Calculated properties

Crystal & System & Theory & Remark & Result \\
\hline
vapor-phase conversion of Sn(CH3)4 and AlCl3 into Sn(CH3)3Cl and Al(CH3)Cl2 by exchange of ligands & - & ωB97M-V//ωB97X-D3(BJ) & not checked against measurements; the saddle lies below the separated products & activation enthalpy at 298 K relative to the separated reactants on the singlet surface 1.5 kJ mol⁻¹ \\
Ru(CH$_2$CHCH$_2$)$_2$(cod) + Si$_2$H$_6$ → Ru(CH$_2$CHCH$_2$)(SiH$_3$)(cod) + SiH$_3$CH$_2$CHCH$_2$ (silylation, gas phase) & cod: 1,5-cyclooctadiene & PW6B95-D3(BJ)//ωB97X-D3(BJ) & not checked against measurements; part of the path wasn't followed, so the barrier may be higher; a far lower saddle may exist & activation enthalpy at 298 K relative to the separated reactants on the singlet surface 108.0 kJ mol⁻¹ \\
protolytic elimination of HCl from RhCl3 + PH3 to form Rh(PH2)Cl2 in the gas phase & - & PBE0-D3(BJ)//ωB97X-D3(BJ) & the same calculation in ωB97M-V missed its lab check on activation energies; the saddle lies below the separated products; a ground state's spin is unsure & activation enthalpy at 298 K relative to the separated reactants on the singlet surface -101.2 kJ mol⁻¹ \\
protonolysis channel of the gas-phase RuCl4 + CH3CH(CH3)OH reaction leading to Ru(CH3CH(CH3)O)Cl3 + HCl & - & PBE0-D3(BJ)//ωB97X-D3(BJ) & the same calculation in ωB97M-V missed its lab check on activation energies; the saddle lies below the separated products; a ground state's spin is unsure & activation enthalpy at 298 K relative to the separated reactants on the singlet surface -1.7 kJ mol⁻¹ \\
reaction of W(NH$_2$)$_2$Br$_3$ with NH$_3$ to form W(NH$_2$)$_3$Br$_2$ and HBr in the gas phase & - & ωB97M-V//ωB97X-D3(BJ) & this method missed its lab check on activation energies; the saddle lies below the separated products; strong spin-orbit coupling is left out & doublet TS enthalpy relative to isolated reactants (T = 298 K) 4.7 kJ mol⁻¹ \\
gas-phase oxidative addition Ru(CH3)Cp(CO) + CH3OH → RuH(CH3O)(CH3)Cp(CO) & - & r²SCAN-D4//ωB97X-D3(BJ) & the same calculation in ωB97M-V missed its lab check on activation energies & activation enthalpy at 298 K relative to the separated reactants on the singlet surface -0.8 kJ mol⁻¹ \\
ligand redistribution AlF$_3$(g) + SiH(CH$_3$)$_3$(g) → AlHF$_2$(g) + SiF(CH$_3$)$_3$(g) & - & r²SCAN-D4//ωB97X-D3(BJ) & not checked against measurements; the saddle lies below the separated products & activation enthalpy at 298 K relative to the separated reactants on the singlet surface 0.2 kJ mol⁻¹ \\
gas-phase oxidative addition of CH$_3$OH to Cu(acac) to form CuH(CH$_3$O)(acac) & acac: acetylacetonate & PBE0-D3(BJ)//ωB97X-D3(BJ) & the same calculation in ωB97M-V missed its lab check on activation energies; the saddle lies below the product & activation enthalpy at 298 K relative to the separated reactants on the singlet surface 93.2 kJ mol⁻¹ \\
ligand redistribution AlH(CH$_3$)$_2$(g) + GeH$_4$(g) → AlH$_2$(CH$_3$)(g) + GeH$_3$CH$_3$(g) & - & PW6B95-D3(BJ)//ωB97X-D3(BJ) & not checked against measurements & activation enthalpy at 298 K relative to the separated reactants on the singlet surface 102.7 kJ mol⁻¹ \\
vapor-phase protolysis Si(CH$_3$)$_3$(N(CH$_3$)$_2$) + HBr → SiBr(CH$_3$)$_2$(N(CH$_3$)$_2$) + CH$_4$ & - & PW6B95-D3(BJ)//ωB97X-D3(BJ) & the same calculation in ωB97M-V missed its lab check on activation energies & activation enthalpy at 298 K relative to the separated reactants on the singlet surface 102.2 kJ mol⁻¹ \\
gas-phase ligand exchange Cu(dmap)2 + Al(CH3)2Cl → Cu(dmap)Cl + Al(dmap)(CH3)2 & dmap: 1-dimethylamino-2-propoxide & PW6B95-D3(BJ)//ωB97X-D3(BJ) & not checked against measurements; the saddle lies below the separated products & doublet TS enthalpy relative to isolated reactants (T = 298 K) -108.6 kJ mol⁻¹ \\
ligand redistribution Al(C$_2$H$_5$)$_3$(g) + SiCl(CH$_3$)$_3$(g) → Al(C$_2$H$_5$)$_2$Cl(g) + Si(CH$_2$CH$_3$)(CH$_3$)$_3$(g) & - & PBE0-D3(BJ)//ωB97X-D3(BJ) & not checked against measurements & activation enthalpy at 298 K relative to the separated reactants on the singlet surface 74.3 kJ mol⁻¹ \\
the gas-phase oxidative addition Ru(C6H6) + HF → RuH(C6H6)F & - & r²SCAN-D4//ωB97X-D3(BJ) (ωB97X-V for some structures) & the same calculation in ωB97M-V missed its lab check on activation energies & activation enthalpy at 298 K relative to the separated reactants on the triplet surface -6.9 kJ mol⁻¹ \\
SiH$_2$I$_2$ + SiHCl → SiH$_2$ClSiHI$_2$ (insertion, gas phase) & - & PBE0-D3(BJ)//ωB97X-D3(BJ) & the same calculation in ωB97M-V missed its lab check on activation energies & activation enthalpy at 298 K relative to the separated reactants on the singlet surface -30.8 kJ mol⁻¹ \\
reaction of WCl$_5$ with HBr to form WBrCl$_4$ and HCl in the gas phase & - & PW6B95-D3(BJ)//ωB97X-D3(BJ) & the same calculation in ωB97M-V missed its lab check on activation energies; strong spin-orbit coupling is left out & doublet TS enthalpy relative to isolated reactants (T = 298 K) 4.3 kJ mol⁻¹ \\
protonolysis channel of the gas-phase RuF5 + HN(CH3)2 reaction leading to Ru(N(CH3)2)F4 + HF & - & r²SCAN-D4//ωB97X-D3(BJ) & the same calculation in ωB97M-V missed its lab check on activation energies & enthalpic barrier on the quartet potential energy surface at 298 K with respect to infinitely separated reactants -115.2 kJ mol⁻¹ \\
the gas-phase protolysis Hf(CH3O)3(NH2) + NH3 → Hf(CH3O)2(NH2)2 + CH3OH & - & ωB97M-V//ωB97X-D3(BJ) & this method missed its lab check on activation energies; the saddle lies below the separated products & activation enthalpy at 298 K relative to the separated reactants on the singlet surface 23.1 kJ mol⁻¹ \\
the gas-phase ligand exchange MoO2(acac)2 + SiH2I2 → MoO2(acac)I + SiH2IOC(CH3)(CHC(CH3)(O)) & acac: acetylacetonate & ωB97M-V//ωB97X-D3(BJ) & not checked against measurements; a far lower saddle may exist & activation enthalpy at 298 K relative to the separated reactants on the singlet surface 25.9 kJ mol⁻¹ \\
ligand redistribution MoO$_2$I$_2$(g) + SiCl$_4$(g) → MoO$_2$ClI(g) + SiCl$_3$I(g) & - & PW6B95-D3(BJ)//ωB97X-D3(BJ) & not checked against measurements & activation enthalpy at 298 K relative to the separated reactants on the singlet surface 119.3 kJ mol⁻¹ \\
gas-phase abstraction reaction between V(N(CH$_3$)$_2$)4 and CH$_3$ producing V(CH$_3$NCH$_2$)(N(CH$_3$)$_2$)3 plus CH$_4$ & - & r²SCAN-D4//ωB97X-D3(BJ) & the same calculation in ωB97M-V missed its lab check on activation energies & activation enthalpy at 298 K relative to the separated reactants on the triplet surface 10.0 kJ mol⁻¹ \\
protonolysis channel of the gas-phase RhCl3 + CH3C(O)OH reaction leading to Rh(CH3C(O)O)Cl2 + HCl & - & PBE0-D3(BJ)//ωB97X-D3(BJ) & the same calculation in ωB97M-V missed its lab check on activation energies; the saddle lies below the separated products; a ground state's spin is unsure & activation enthalpy at 298 K relative to the separated reactants on the singlet surface -35.8 kJ mol⁻¹ \\
the gas-phase protolysis RuHCl3 + H2 → RuH2Cl2 + HCl & - & r²SCAN-D4//ωB97X-D3(BJ) & the same calculation in ωB97M-V missed its lab check on activation energies; a ground state's spin is unsure & activation enthalpy at 298 K relative to the separated reactants on the singlet surface 59.5 kJ mol⁻¹ \\
vapor-phase SiF2 insertion into a bond of SiH2I2 producing SiH2ISiF2I & - & PBE0-D3(BJ)//ωB97X-D3(BJ) & the same calculation in ωB97M-V missed its lab check on activation energies & activation enthalpy at 298 K relative to the separated reactants on the singlet surface 28.6 kJ mol⁻¹ \\
the gas-phase ligand exchange Ir(Me-amd)(CO)2 + SiH2Cl2 → IrCl(CO)2 + SiH2ClN(C(CH3)(NCH3))(CH3) & Me-amd: N,N'-dimethylacetamidinate & PBE0-D3(BJ)//ωB97X-D3(BJ) & not checked against measurements; the saddle lies below the separated products & activation enthalpy at 298 K relative to the separated reactants on the singlet surface 39.4 kJ mol⁻¹ \\
RhH(CO)$_4$ + GeH$_2$ → Rh(GeH$_3$)(CO)$_4$ (insertion, gas phase) & - & ωB97M-V//ωB97X-D3(BJ) & this method missed its lab check on activation energies; a lower saddle may exist & activation enthalpy at 298 K relative to the separated reactants on the singlet surface -18.2 kJ mol⁻¹ \\
gas-phase silylation Ir(acac)3 + SiH4 → Ir(SiH3)(acac)2 + Hacac & Hacac: acetylacetone (enol), acac: acetylacetonate & ωB97M-V//ωB97X-D3(BJ) & not checked against measurements; part of the path wasn't followed, so the barrier may be higher & activation enthalpy at 298 K relative to the separated reactants on the singlet surface 86.4 kJ mol⁻¹ \\
the gas-phase reaction CF2C(OH)CHC(CF3)OH → CF2CCHC(CF3)O + H2O & - & ωB97M-V//PBE0-D3(BJ) & this method missed its lab check on main-group barriers & enthalpy barrier at 298 K for one step 184.3 kJ mol⁻¹ \\
gas-phase oxidative addition Ir(MeCp) + H2S → IrH(MeCp)(SH) & - & PW6B95-D3(BJ)//ωB97X-D3(BJ) & the same calculation in ωB97M-V missed its lab check on activation energies; strong spin-orbit coupling is left out & activation enthalpy at 298 K relative to the separated reactants on the singlet surface -130.1 kJ mol⁻¹ \\
SiCl(CH$_3$)$_3$ + SiF$_2$ → CH$_3$Si(CH$_3$)$_2$SiClF$_2$ (insertion, gas phase) & - & PBE0-D3(BJ)//ωB97X-D3(BJ) & the same calculation in ωB97M-V missed its lab check on activation energies & activation enthalpy at 298 K relative to the separated reactants on the singlet surface 47.0 kJ mol⁻¹ \\
reaction of BClI$_2$ with HI to form BI$_3$ and HCl in the gas phase & - & PBE0-D3(BJ)//ωB97X-D3(BJ) & the same calculation in ωB97M-V missed its lab check on activation energies & activation enthalpy at 298 K relative to the separated reactants on the singlet surface 80.4 kJ mol⁻¹ \\
reaction of WOCl$_4$ with CH$_3$SH to form WO(CH$_3$S)Cl$_3$ and HCl in the gas phase & - & CCSD(T)//ωB97X-D3(BJ) & the same calculation in ωB97M-V missed its lab check on activation energies; its basis overbinds saddles with such heavy atoms, so the barrier is probably too low & activation enthalpy at 298 K relative to the separated reactants on the singlet surface 12.8 kJ mol⁻¹ \\
the gas-phase protolysis Zr(NH2)Cl3 + NH3 → Zr(NH2)2Cl2 + HCl & - & CCSD(T)//ωB97X-D3(BJ) & the same calculation in ωB97M-V missed its lab check on activation energies; the saddle lies below the separated products; a lower saddle may exist; its basis overbinds saddles with such heavy atoms, so the barrier is probably too low & activation enthalpy at 298 K relative to the separated reactants on the singlet surface 76.9 kJ mol⁻¹ \\